- hydroxylated α-cristobalite SiO$_2$(101) with 4.9 single silanols per nm², reaction O-H* + Co(acac)3 → O-Co(acac)2* + Hacac (first ligand exchange), 1.63 nm² cell: r2SCAN+rVV10 (remark: not checked against measurements; a structure isn't fully relaxed) reaction energy from separated reactants to separated products, best site found -0.04 eV
- Ta-decorated Σ7(321)/[$\bar{1}$11] STGB in fcc-Rh, substituting for Rh, 3.7 solute atoms per nm²: PBEsol + Landauer transport (remark: the same calculation in r2SCAN missed its lab check on pure metals' clean boundaries; may not be converged) impurity-induced excess boundary resistance (resistance × area) 0.121 fΩ m², area-normalized resistance 0.628 fΩ m², mean electron reflection probability 59.0 %, Landauer conductance per unit area 0.9399 ×10¹⁵ S/m²
- reaction (CH3)2NNH2* → N(CH3)2* + NH2* on Ru(0001) precovered with 1.3 cod per nm², 1.59 nm² cell, cod: 1,5-cyclooctadiene: harmonic transition-state theory on rev-vdW-DF2 (remark: this method missed its lab check on clean surfaces' barriers; any barrier to entering the layer is left out; may be too fast, as any rise to the separated fragments isn't counted) log10(s$_r$) at 300 °C, with s$_r$ the reactive sticking coefficient without blocking by the layer 0.0
- diamond cubic Si (Fd-3m), In on Si's site next to interstitial Co, charge 0, spin 1, about C3v symmetry, nucleus: Si with 4 Si at 2.34 to 2.37 Å, 4.53 Å from the atom with the most spin, mean of 6 alike: PBEsol on HSE06 geometries Voronoi spin population of the atom 0.018 electrons
- β-Si3N4(0001) with 6.0 NH2 and 6.0 NH per nm², etch step (*N)2(*NH)Si(SH) + HCl(g) → (*N)2(*NH)SiCl + H2S(g) (HCl replacing SH), 1.50 nm² cell: HSE06-D3(BJ)//r2SCAN+rVV10 (remark: not checked against measurements; a proton is already shared or passed in the adsorbed state) E$_{ads}$ = E(surface + reactant) − E(surface) − E(reactant) -1.01 eV
- SiH$_3$(NiPr$_2$) on non-crystalline HfO$_2$ with 6.7 F per nm², coverage 0.84 per nm², intact: r2SCAN+rVV10 (remark: one small patch, and a learned potential made the glass; the surface is metastable, as it has a lower form) shortest adsorbate–surface N–Hf distance 2.66 angstrom, largest adsorption-induced change in Si-N bond length 0.073 angstrom, largest adsorption-induced change in C-N bond length 0.062 angstrom, largest adsorption-induced change in Si-H bond length -0.017 angstrom
- MgSiO$_3$ in the amorphous state, reaction Si-O + H2 → Si-H + H-O of one molecule with one Si-O bond, mean over 3 typical bonds: r2SCAN+rVV10 (remark: barely checked against measurements; a learned potential made the glass; probably about 0.2 eV too low, to judge by coupled cluster on molecules; the search is unsure in glasses with a metal; at some sites a higher saddle may lie on the way) energy of the activated complex relative to the free gas and the bare glass 2.50 eV
- bulk SnF4 (I4/mmm), etch reaction SnF4(s) + THF(g) → SnF4(THF)(g): RPBE//r2SCAN+rVV10 (remark: only r2SCAN+rVV10 has a lab check's verdict) overall reaction energy per atom removed -0.24 eV
- La-doped polar orthorhombic HfO$_2$ (Pca2₁) with La on 6.25% of cation sites and charge-compensating vacancies on 1.56% of O sites, (001) film at +1% biaxial strain, one quasi-random Hf30La2O63 cell, uniform polarization reversal with oxygen crossing the cation planes, through Pbcm: LDA (remark: not checked against measurements) activation barrier for ferroelectric switching 151.8 meV per formula unit, relative energy of the reversed state (initial state = 0, dopants not redistributed) 5.3 meV per formula unit, P$_s$ along c (ΔP/2) 66.7 μC/cm²
- Ge(111) with one H on each top Ge atom, etch step (*Ge)SiCl3 + H(g) → *Ge• + SiHCl3(g) (H• breaking the last Si-Ge back bond, from the Si side), 1.25 nm² cell: RPBE//r2SCAN+rVV10 (remark: r2SCAN+rVV10 missed its lab check on barriers; no saddle was found; semilocal DFT tends to lower or remove radicals' barriers) overall energy barrier, desorption included (largest energy rise from any state to any later state) 0.00 eV
- tetragonal hafnium silicate (HfSiO$_4$) (No. 141), H$_\text{i}$–P$_\text{Si}$, charge -1, spin 1/2, about C1 symmetry, nucleus: O with 1 P at 1.73 Å and 2 Hf at 2.09 to 2.12 Å, 1.73 Å from the atom with the most spin: HSE06 (remark: this charge is never the stable one; the sign means little, as η is near 1) ¹⁷O quadrupole coupling constant -3.68 MHz, EFG asymmetry parameter η 0.93
- substitutional C on an O site with added H near the amorphous HfO$_2$/amorphous In$_3$GaZn$_2$O$_8$ interface, 6.4 Å into the amorphous In3GaZn2O8 from interface 2: HISS (remark: one site in one model; one charge is only metastable; the passivant doesn't stay bonded at the defect; includes a wider rearrangement of the stack; the same calculation in HSE06 missed its lab check) +7/+6 trap level above the valence band edge of amorphous In$_3$GaZn$_2$O$_8$ 4.42 eV, +5/+4 trap level above the valence band edge of amorphous In$_3$GaZn$_2$O$_8$ 4.92 eV
- a-ZrO$_2$-coated a-Al$_2$O$_3$, O atom (bonded to 3 Zr at 2.00 to 2.58 Å; 2.4 Å from the defect's centre; 5.4 Å into the amorphous ZrO2 from the other interface) at interstitial H (charge -1; 5.2 Å into the amorphous ZrO2 from the interface) in a stack: HSE06 ΔSCF (remark: atoms' shifts narrowly missed their lab check; one small model of the interface; includes a wider rearrangement of the stack) ΔE$_B$(O 1s) referenced to the average line position inside the a-ZrO$_2$ layer without the defect -0.54 eV
- Mo on Al's site near the interface of amorphous Al2O3 on monolayer MoS2, 2.9 Å into the amorphous Al2O3 from interface 1, at a site bonded to 4 O: HSE06+D3(BJ) (remark: one site in one model; one charge is only metastable; the glass itself may hold the carrier; this method missed its lab check) thermodynamic charge transition level ε(+3/+2) relative to the valence band maximum of monolayer MoS$_2$ -0.09 eV, E$_{CBM}$(monolayer MoS$_2$) − ε(+3/+2) 2.21 eV, +3/+2 trap level above the valence band edge of amorphous Al$_2$O$_3$ 0.58 eV, depth of the (+3/+2) defect level below the conduction band edge of amorphous Al$_2$O$_3$ 4.85 eV
- perovskite CaTiO3 with 2 Na for Ca and 2 Ta for Ti in 8 formula units, one quasi-random cell, stress-free, space group P1, pseudocubic axes a ≤ b ≤ c, single domain at 0 K and fixed strain: r2SCAN+rVV10 with PBEsol's Born charges and ε∞ (remark: this method missed its lab check; the perovskite cell's tilts and polarity may come from its cation order; the cell is polar, so this may be a frozen ferroelectric's response; r2SCAN+rVV10 overestimates undoped CaTiO3's permittivity) a-axis relative permittivity between −1 and +1 MV/cm 119, change in a-axis polarization from 0 to 1 MV/cm for the field polarity with the smaller response 8.98 μC/cm², a-axis stored energy density U at 1 MV/cm for the stiffer polarity 3.97 J/cm³
- Ce-doped polar orthorhombic HfO$_2$ (Pca2₁) with Ce on 12.5% of cation sites, (111) film at -2% biaxial strain, one quasi-random Hf28Ce4O64 cell, lowest unconstrained path found for polarization reversal in 32 formula units: r2SCAN+rVV10 (remark: the saddle is unconfirmed) saddle-point volume per cation site 34.33 Å^3, calculated bandgap (at the transition state) 2.5 eV